DFT results

[ωB97X] B₆As₅Sb (Pm, #6), Al substitutional on B (site 6 of 6), 1 out of 24: theoretical widest gap in the density of states around EF = 5.788 eV, theoretical occupied-unoccupied gap = 5.788 eV
[HISS+SOC] ZnBeMgTe₃ (112̄0) (P3m1, #156), d_slab = 6.4 Å: IP = 6.05 eV
[PBEsol+SOC] CdCuAgSiS₄ (I4̄, #82), Sb substitutional on Cd, 1 out of 4 (remark: doubtful: the moment doesn't fit the electron count, so bands are partly filled on this k-mesh): total magnetic moment per cell = 0.654 μB, largest local spin magnetic moment μ_spin = 0.171 μB, magnitude of the largest atomic orbital magnetic moment = 0.001 μB
[MS-PBEl] NiCo₂Fe₁₃ (P4/mmm, #123), Pd substitutional on Co (site 1 of 2), 1 out of 4: density of states within about 0.4 eV of the Fermi energy = 0.603 states/eV per atom, spin polarization around the Fermi energy = -31.98 %, total magnetic moment per cell = 76.42 μB, largest local spin magnetic moment μ_spin = 2.784 μB
[r2SCAN+rVV10] MgCo6SbAs3 (P-6m2), neutral Sb-on-Co antisite (4-fold site), 33-atom cell: density of states within about 0.4 eV of the Fermi energy = 0.508 states/eV per atom, spin polarization around the Fermi energy = -3.71 %, total magnetic moment per cell = 11.86 μB, largest local spin magnetic moment μ_spin = 1.446 μB
[r2SCAN] Cr₄MoHf (F4̄3m, #216), neutral Hf monovacancy, 24-site supercell, all Δμ = 0 relative to the elemental phases: defect formation energy = 4.12 eV
[r2SCAN] Cr₂W₃VB₄ (C2, #5), neutral W monovacancy (site 1 of 2), 30-site supercell, all Δμ = 0 relative to the elemental phases: defect formation energy = 2.97 eV
[LDA] SnNiNa₂O₄ (P2/m, #10), neutral Na monovacancy (site 2 of 2), 32-site supercell, all Δμ = 0 relative to the elemental phases (remark: doubtful: it includes the strain energy of another functional's geometry): defect formation energy = 2.43 eV
[TM] HgSn₄Cd₃Te₈ (C2/m, #12), Pb substitutional on Sn (site 1 of 2), 1 out of 8 (remark: doubtful: it includes the strain energy of another functional's geometry): energy of substitution = -0.04 eV
[PBEsol] InRu₄ScHf₂ (P2/m, #10): compression modulus = 193 GPa
[PBEsol] W8Mo (I4/mmm), (110) surface, 6.7 Å film: work function = 4.98 eV
[PBEsol] Al₃Pt (100) (Pnma, #62), d_slab = 13.7 Å: density of states within about 0.2 eV of the Fermi energy = 0.360 states/eV per atom
[PBEsol] HgPbSSe (P3m1, #156), Ga substitutional on Pb, 1 out of 9: theoretical widest gap in the density of states around EF = 0.695 eV, theoretical occupied-unoccupied gap = 0.000 eV
[TM] Pt₁₂Mg₃Ge (P4/mmm, #123), neutral interstitial C atom, periodic cell with 32 atoms: density of states within about 0.4 eV of the Fermi energy = 0.554 states/eV per atom
[r2SCAN] Na₂K₃RbAs₂ (P3m1, #156), neutral interstitial H atom, 32-site supercell, all Δμ = 0 relative to the elemental phases: defect formation energy = 0.41 eV
[optB86b-vdW] GaRh₅Sc₂B₂ (P4/mbm, #127), Al substitutional on B, 1 out of 8: density of states within about 0.4 eV of the Fermi energy = 0.320 states/eV per atom
[BLYP] CaRhN (P4/mmm): density of states within about 0.2 eV of the Fermi energy = 0.443 states/eV per atom, mean magnitude of the group velocity on the Fermi surface = 6.303 10⁵ m/s
[r2SCAN] VTi₄ZrN₆ (P1, #1), neutral vanadium on the Ti site (site 2 of 4), periodic cell with 36 atoms: density of states within about 0.4 eV of the Fermi energy = 0.409 states/eV per atom
[r2SCAN-L] HgLiRbKF₆ (F4̄3m, #216): density of states within about 0.4 eV of the Fermi energy = 0.460 states/eV per atom
[LDA] AlPtW₃Nb₃ (R3, #146): density of states within about 0.4 eV of the Fermi energy = 1.029 states/eV per atom
[PBEsol+D3(BJ)] Bi4STe4Se (Cm): orientationally averaged effective hole mass (harmonic average) = 0.205 m_e
[HSE06] Sn₂IrRhBa (100) (I4̄m2, #119), d_slab = 8.9 Å (remark: doubtful: it includes the strain energy of another functional's geometry): surface energy γ = 1.00 J/m²
[vdW-DF2] La₈P₃NTe₄ (R3̄m, #166), neutral La monovacancy (next to 3 P and 3 Te), periodic cell with 32 atoms: density of states within about 0.4 eV of the Fermi energy = 0.396 states/eV per atom
[r2SCAN+D3(BJ)] ordered SiS₀.₅Se₁.₅ (C2/m, #12): orientationally averaged effective hole mass (harmonic average) = 1.694 m_e
[MS-B86bl] AmP (Fm-3m), (001) surface, 11.2 Å film: density of states within about 0.2 eV of the Fermi energy = 1.621 states/eV per atom, spin polarization around the Fermi energy = 99.96 %, largest local spin magnetic moment μ_spin = 6.213 μB
[PBEsol] ZrLa₃O (Pm3̄m, #221), neutral Zr monovacancy, periodic cell with 40 atoms: density of states within about 0.4 eV of the Fermi energy = 0.999 states/eV per atom
[r2SCAN] Ga₂PdBa₂, (001) thin film, thickness ≈ 11 Å, indices referred to the ordered cell, Cd substituted for the outermost Ga: work function = 2.64 eV
[HSE06] Zr2Nb2BiSb (Cmcm): compression modulus = 132 GPa
[PBEsol+DMFT] InCo₄S₈ (F4̄3m, #216): largest local d moment surviving at long times in the paramagnet = 0.128 μB, largest unscreened (instantaneous) d-shell local moment = 1.306 μB, mass enhancement m*/m = 1.143
[r2SCAN] CoRu₂Mn₃As₃ (010) (Amm2, #38), d_slab = 22.0 Å: density of states within about 0.2 eV of the Fermi energy = 0.423 states/eV per atom, spin polarization around the Fermi energy = -3.64 %, largest local spin magnetic moment μ_spin = 4.097 μB
[r2SCAN+rVV10] Cu₇Ni₃ (010) (C2/m, #12), d_slab = 5.3 Å (remark: doubtful: it includes the strain energy of another functional's geometry): surface energy γ = 2.36 J/m²
[AM05] Ba4Au3Zn (Pmm2), neutral Zn vacancy, 32-atom cell, from the pure elements (remark: doubtful: it includes the strain energy of another functional's geometry): defect formation energy = 0.62 eV